PBEsol on HSE06 geometries run on wurtzite aluminium nitride (P6₃mc), hafnium atom occupying an aluminum lattice site, charge -1, spin 1, about Cs symmetry, nucleus: Al with 4 N at 1.87 to 1.91 Å, 3.35 Å from the atom with the most spin (remark: the ground state is unsure; the isotropic part lacks core polarization) finished: isotropic ²⁷Al HFCC = 20.3 MHz, ²⁷Al dipolar hyperfine coupling b (A_∥ = a_iso + 2b) = 0.88 MHz
r2SCAN on HSE06 geometries run on theta-aluminum(III) oxide, defect pair of an aluminum vacancy and a nitrogen atom occupying an oxygen lattice site, charge +3, spin 1/2, on the Al site with 4 O at a mean 1.77 Å and the O site with 3 Al at a mean 1.83 Å, about Cs symmetry, nucleus: Al with 6 O at 1.82 to 2.17 Å, 3.08 Å from the atom with the most spin (remark: the isotropic part lacks core polarization) finished: isotropic ²⁷Al HFCC = 5.21 MHz, ²⁷Al dipolar hyperfine coupling b (A_∥ = a_iso + 2b) = 1.13 MHz